{"compound": "CoSiSe", "space_group": "P2₁/c", "method": "Meep, on r2SCAN+rVV10 with the gap of HSE06", "WGP extinction ratio at λ = 365 nm [dB]": 49.3, "transmittance of the wire-grid polarizer at 365 nm [%]": 53}
{"compound": "VRhO₄", "space_group": "I4₁md", "method": "Meep, on r2SCAN+U with the gap of HSE06", "WGP extinction ratio at λ = 365 nm [dB]": 19.0, "transmittance of the wire-grid polarizer at 365 nm [%]": 66}
{"compound": "TiSiSe", "space_group": "P4/nmm", "system": "gap: HSE06, wavelength: 365, period: 100, width: 30, height: 150", "method": "an index that was given by hand", "remark": "with an index that was given by hand", "WGP extinction ratio at λ = 365 nm [dB]": 51.7, "transmittance of the wire-grid polarizer at 365 nm [%]": 58, "real part of the film's complex refractive index at 365 nm": 4.01, "k_film(365 nm)": 2.25}
{"compound": "VNb₂O₃", "space_group": "P4/mmm", "method": "Meep, on r2SCAN+U", "WGP extinction ratio at λ = 365 nm [dB]": 20.8, "transmittance of the wire-grid polarizer at 365 nm [%]": 64}